At the r2SCAN+D3(BJ) level, a nanosheet of TaO2I (Cmcm) (2 ML) shows a calculated energy band gap of 0.98 eV.
According to PBEsol+U, neutral H at an interstitial site in A-type plutonium sesquioxide (30 atoms per supercell) (remark: doubtful) has a density of states N(E) averaged over approximately E_F ± 0.4 eV of 0.435 states/eV per atom and a spin polarization P close to the Fermi level of 100 %.
According to r2SCAN, CsRbCd2SbAs (Imm2) has a density ρ of 5.258 g/cm^3, an average nearest-neighbour interatomic distance of 3.126 angstrom, a lattice parameter a of 6.782 angstrom, a unit-cell edge length b of 6.803 angstrom, a c of 17.52 angstrom and an average distance from Sb to its 4 nearest neighbors of 2.978 angstrom.
According to PBEsol+DMFT, PtV2S6 (C2/m) has a largest lasting magnetic moment of any d shell in the paramagnetic regime of 0.050 μ_B, a largest instantaneous d-shell moment m_inst of 1.750 μ_B and an effective mass enhancement of 1.065.
According to r2SCAN+D3(BJ), a neutral S-site vacancy (site 1 of 10) in Hf2Zr2NbS10 (P3m1) (45 atoms per supercell) has a density of states N(E) averaged over approximately E_F ± 0.4 eV of 0.336 states/eV per atom.
At the r2SCAN level, an Au2CuSn3(11-20) slab (P6_322) (thickness t = 3.7 Å) shows a WF of 4.49 eV.
According to AM05, As substituting for P in Ag2HPS4 (P1) (1 in 4) (remark: doubtful: it includes the strain energy of another functional's geometry) has a ΔE_sub of 0.97 eV.
At the HISS level, MgZr3N (Cmcm) shows a density of states N(E) averaged over approximately E_F ± 0.4 eV of 0.436 states/eV per atom.
According to HSE06, a Hf10Ga6C(11-20) slab (P-31m) (thickness t = 7.9 Å) has a WF of 4.50 eV.
At the r2SCAN+D3(BJ) level, an AgIn5(010) slab (Cmmm) (thickness t = 13.1 Å) shows a calculated energy band gap of 0.00 eV.
According to BEEF-vdW, V2RhC (R3m) (remark: doubtful: it includes the strain energy of another functional's geometry) has a formation energy from the elements of -0.48 eV atom⁻¹.
At the r2SCAN level, a nanosheet of ZnMoF6 (C2/m) (2 ML) shows an electron affinity χ of 6.05 eV.